Simulation summary

HF-aided aqueous reaction of water with the SiO2 model cluster Si(OSiH3)F2-OSiH3 that breaks the Si–O bond, 3 additional explicit water molecules, 1 M etchant, associative mechanism, second alternative to the lowest pathway found by PBE0-D3(BJ)/SMD//B3LYP-D4 (remark: this method missed its lab check) => Gibbs energy barrier at 25 °C (largest rise from the reactants or any minimum reached first) 63.3 kJ/mol
oxidation of the Ge–Si bond in the SiGe cluster model GeH(SiH3)2-SiH3 by HO2⁻ in water, 1 M etchant, +3 explicit H2O, multi-step oxidation by ωB97M-V/SMD//B3LYP-D4 (remark: this method missed its lab check; ωB97M-V's barriers for Ge and SiGe are far above those from measured etch rates) => Gibbs energy barrier at 25 °C (largest rise from the reactants or any minimum reached first) 40.8 kJ/mol, log10 of the Eyring rate per bond in s⁻¹ (25 °C, 1 mol/L of etchant) 5.7, log10 of the second-order Eyring rate constant per bond in L mol⁻¹ s⁻¹ (25 °C, dilute limit) 5.7
Si–N bond cleavage by aqueous HF2⁻ in the silicon nitride cluster model Si(NH2)2F-NH2, associative pathway, 3 additional explicit waters, etchant concentration 1 mol/L by DLPNO-CCSD(T)/CBS//B3LYP-D4 plus ωB97M-V/SMD solvation (remark: this method missed its lab check; ωB97M-V's Si-N barriers are far below those from measured etch rates) => Gibbs energy barrier at 25 °C (largest rise from the reactants or any minimum reached first) 44.7 kJ/mol, log10 of the Eyring rate per bond in s⁻¹ (25 °C, 1 mol/L of etchant) 5.0
aqueous cleavage of the Si-O bond of Si(OH)2-O in the ring Si(OH)2O(SiH2O) (a cluster model of strained SiO2) by F⁻, associative pathway, 3 additional explicit waters, etchant concentration 1 mol/L by DLPNO-CCSD(T)/CBS//B3LYP-D4 plus ωB97M-V/SMD solvation (remark: this method missed its lab check) => Gibbs energy barrier at 25 °C (largest rise from the reactants or any minimum reached first) 28.6 kJ/mol, log10 of the Eyring rate per bond in s⁻¹ (25 °C, 1 mol/L of etchant) 7.8
hydrolytic cleavage by H3O⁺(aq) of the Si–O bond in Si(OH)F2-OH, associative pathway, 3 additional explicit waters, etchant concentration 1 mol/L by r2SCAN-D4/SMD//B3LYP-D4 (remark: this method missed its lab check; probably too high, as the hydronium must stay beside the bond) => Gibbs energy barrier at 25 °C (largest rise from the reactants or any minimum reached first) 56.6 kJ/mol, log10 of the Eyring rate per bond in s⁻¹ (25 °C, 1 mol/L of etchant) 2.9
Ge–F bond cleavage in Ge(OH)3-F by HCl in aqueous solution, associative route in 1 M pre-associated etchant with 3 extra explicit solvent waters by ωB97M-V/C-PCM//B3LYP-D4 (remark: this method missed its lab check) => Gibbs energy barrier at 25 °C (largest rise from the reactants or any minimum reached first) 29.1 kJ/mol, log10 of the Eyring rate per bond in s⁻¹ (25 °C, 1 mol/L of preassociated etchant) 7.7
the aqueous oxidation of the Si-Si bond of Si(SiH3)2(OH)-SiH3 (a cluster model of silicon) by H2O2 with NH3, 3 further explicit waters, etchant at 1 mol/L, its parts already together, multistep oxidation by ωB97M-V/SMD//B3LYP-D4 (remark: this method missed its lab check) => Gibbs energy barrier at 25 °C (largest rise from the reactants or any minimum reached first) 52.2 kJ/mol, log10 of the Eyring rate per bond in s⁻¹ (25 °C, 1 mol/L of preassociated etchant) 3.6
aqueous cleavage of the Si-Si bond of SiH2(OH)-SiH2BH3⁻ (a cluster model of boron-doped silicon) by water, pure water, 3 explicit water molecules added, direct reaction, no adduct formed by ωB97M-V/SMD//B3LYP-D4 (remark: this method missed its lab check) => Gibbs energy barrier at 25 °C (largest rise from the reactants or any minimum reached first) 176.7 kJ/mol, log10 of the Eyring rate per bond in s⁻¹ (25 °C, in pure water) -18.2
cleavage of the Si–N bond of the silicon nitride cluster model SiH(OH)2-NHSiH3 by H3PO4 in aqueous solution, with 3 extra explicit water molecules and 1 M etchant, via an associative route other than the lowest route identified by ωB97M-V/SMD//B3LYP-D4 (remark: this method missed its lab check; ωB97M-V's Si-N barriers are far below those from measured etch rates) => Gibbs energy barrier at 25 °C (largest rise from the reactants or any minimum reached first) 47.8 kJ/mol
HF2⁻ pathway for Si–O cleavage of the SiO_xN_y model cluster Si(NH2)(OH)2-OSiH3 in water, with 3 extra explicit water molecules and 1 M etchant, via an associative route other than the lowest route identified by LC-ωPBE-D3(BJ)/SMD//B3LYP-D4 (remark: this method missed its lab check) => Gibbs energy barrier at 25 °C (largest rise from the reactants or any minimum reached first) 75.8 kJ/mol
solution-phase Si–Br scission by NH3 (halogen-etched silicon model cluster Si(SiH3)3–Br, water as solvent), associative pathway, 3 additional explicit waters, etchant concentration 1 mol/L by ωB97M-V/SMD//B3LYP-D4 (remark: this method missed its lab check) => Gibbs energy barrier at 25 °C (largest rise from the reactants or any minimum reached first) 40.5 kJ/mol, log10 of the Eyring rate per bond in s⁻¹ (25 °C, 1 mol/L of etchant) 5.7, log10 of the second-order Eyring rate constant per bond in L mol⁻¹ s⁻¹ (25 °C, dilute limit) 5.7
aqueous cleavage of the Si-C bond of Si(OH)3-CH2SiH3 (a cluster model of SiC or SiCO) by OH⁻ with N(CH3)4⁺, associative route in 1 M pre-associated etchant with 3 extra explicit solvent waters by ωB97M-V/SMD//B3LYP-D4 (remark: this method missed its lab check) => Gibbs energy barrier at 25 °C (largest rise from the reactants or any minimum reached first) 104.4 kJ/mol, log10 of the Eyring rate per bond in s⁻¹ (25 °C, 1 mol/L of preassociated etchant) -5.5
Si-O scission by HO2⁻(aq) (no O-O scission in the anion, SiO2 modeled as the cluster SiF3-OSi(OH)3), associative pathway, 3 additional explicit waters, etchant concentration 1 mol/L by ωB97M-V/SMD//B3LYP-D4 (remark: this method missed its lab check) => Gibbs energy barrier at 25 °C (largest rise from the reactants or any minimum reached first, even off the path) 58.3 kJ/mol, log10 of the Eyring rate per bond in s⁻¹ (25 °C, 1 mol/L of etchant) 2.6
the aqueous cleavage of the Ge-O bond of Ge(OGeH3)(OH)2-OGeH3 (a cluster model of GeO2) by H2O2 (keeping its O-O bond), 3 further explicit waters, etchant at 1 mol/L, associative path by ωB97M-V/SMD//B3LYP-D4 (remark: this method missed its lab check; a lower path may exist) => Gibbs energy barrier at 25 °C (largest rise from the reactants or any minimum reached first) 76.1 kJ/mol, log10 of the Eyring rate per bond in s⁻¹ (25 °C, 1 mol/L of etchant) -0.5, log10 of the second-order Eyring rate constant per bond in L mol⁻¹ s⁻¹ (25 °C, dilute limit) -0.5
HF2⁻ attack on cluster-modeled low-k organosilicate (Si(CH3)2(OH)-OH) in water with Si-O bond rupture, with 3 extra explicit water molecules and 1 M etchant, via an associative route other than the lowest route identified by PBE0-D3(BJ)/SMD//B3LYP-D4 (remark: this method missed its lab check) => Gibbs energy barrier at 25 °C (largest rise from the reactants or any minimum reached first) 71.8 kJ/mol
Si–C bond cleavage in the SiC or SiCO cluster model SiF3-CH2SiH3 by HF in aqueous solution, associative pathway, 3 additional explicit waters, etchant concentration 1 mol/L by ωB97M-V/C-PCM//B3LYP-D4 (remark: this method missed its lab check) => Gibbs energy barrier at 25 °C (largest rise from the reactants or any minimum reached first) 147.7 kJ/mol, log10 of the Eyring rate per bond in s⁻¹ (25 °C, 1 mol/L of etchant) -13.1
the aqueous cleavage of the B-F bond of [B(OH)F2-F]⁻ by water, 3 further explicit waters, in pure water, dissociative path by ωB97M-V/SMD//B3LYP-D4 (remark: this method missed its lab check; rough, as its top isn't a saddle) => Gibbs energy barrier at 25 °C (largest rise from the reactants or any minimum reached first) 91.2 kJ/mol, log10 of the Eyring rate per bond in s⁻¹ (25 °C, in pure water) -3.2
aqueous cleavage of the Si-O bond of Si(OH)2-O in the ring Si(OH)2O(SiH2O)4 (a cluster model of SiO2) by HF, associative pathway, 3 additional explicit waters, etchant concentration 1 mol/L by ωB97M-V/SMD//B3LYP-D4 (remark: this method missed its lab check) => Gibbs energy barrier at 25 °C (largest rise from the reactants or any minimum reached first) 45.9 kJ/mol, log10 of the Eyring rate per bond in s⁻¹ (25 °C, 1 mol/L of etchant) 4.7, log10 of the second-order Eyring rate constant per bond in L mol⁻¹ s⁻¹ (25 °C, dilute limit) 4.7
aqueous-phase scission of the yttrium–oxygen bond in YF2(H2O)-OY(OH)2(H2O) (a molecular model for Y2O3) by the HF2⁻ ion, explicit solvation by 3 further H2O, 1 mol dm⁻³ etchant, mechanism in which the metal first coordinates the new ligand by LC-ωPBE-D3(BJ)/SMD//B3LYP-D4 (remark: this method missed its lab check; rough, as its top isn't a saddle; the metal has fewer neighbors than in many solids, so may react far more easily than its film; the metal may hold too few waters; ωB97M-V's barriers on metals are below measured ones; forms with a further bridge, which can be much lower, were left out) => Gibbs energy barrier at 25 °C (largest rise from the reactants or any minimum reached first) 36.6 kJ/mol, log10 of the Eyring rate per bond in s⁻¹ (25 °C, 1 mol/L of etchant) 6.4
the aqueous cleavage of the Ge-Ge bond of Ge(GeH3)(OH)2-GeH3 (a cluster model of germanium) by HF2⁻, 3 further explicit waters, etchant at 1 mol/L, associative path by ωB97M-V/C-PCM//B3LYP-D4 (remark: this method missed its lab check; a lower path may exist; ωB97M-V's barriers for Ge and SiGe are far above those from measured etch rates) => Gibbs energy barrier at 25 °C (largest rise from the reactants or any minimum reached first) 128.5 kJ/mol, log10 of the Eyring rate per bond in s⁻¹ (25 °C, 1 mol/L of etchant) -9.7
the aqueous cleavage of the Si-O bond of Si(OH)3-OSiH3 (a cluster model of SiO2) by OH⁻ with N(CH3)4⁺, 3 further explicit waters, etchant at 1 mol/L, its parts already together, associative path by ωB97M-V/SMD//B3LYP-D4 (remark: this method missed its lab check) => Gibbs energy barrier at 25 °C (largest rise from the reactants or any minimum reached first) 52.5 kJ/mol, log10 of the Eyring rate per bond in s⁻¹ (25 °C, 1 mol/L of preassociated etchant) 3.6
HF-mediated Si–N bond breaking with H3O⁺ participation in the Si(NH2)2F-NHSiH3 cluster model of SiN_x in aqueous media, reactants plus 3 explicit H2O, preformed etchant complex conc. 1 M, associative mechanism, alt. to lowest path found by DLPNO-CCSD(T)/CBS//B3LYP-D4 plus ωB97M-V/SMD solvation (remark: this method missed its lab check; ωB97M-V's Si-N barriers are far below those from measured etch rates) => Gibbs energy barrier at 25 °C (largest rise from the reactants or any minimum reached first) 30.2 kJ/mol
GeH2(SiH3)-SiH3 + H2O2 reaction in water (Ge–Si bond oxidation, cluster model of SiGe), 1 M etchant, +3 explicit H2O, multi-step oxidation by LC-ωPBE-D3(BJ)/SMD//B3LYP-D4 (remark: this method missed its lab check; ωB97M-V's barriers for Ge and SiGe are far above those from measured etch rates) => Gibbs energy barrier at 25 °C (largest rise from the reactants or any minimum reached first) 148.8 kJ/mol, log10 of the Eyring rate per bond in s⁻¹ (25 °C, 1 mol/L of etchant) -13.3
the aqueous oxidation of the Si-Ge bond of Si(GeH3)F2-GeH3 (a cluster model of SiGe) by HO2⁻, 3 further explicit waters, etchant at 1 mol/L, multistep oxidation by ωB97M-V/C-PCM//B3LYP-D4 (remark: this method missed its lab check; another path, with a much lower barrier, may be taken instead; ωB97M-V's barriers for Ge and SiGe are far above those from measured etch rates) => Gibbs energy barrier at 25 °C (largest rise from the reactants or any minimum reached first) 32.3 kJ/mol, log10 of the Eyring rate per bond in s⁻¹ (25 °C, 1 mol/L of etchant) 7.1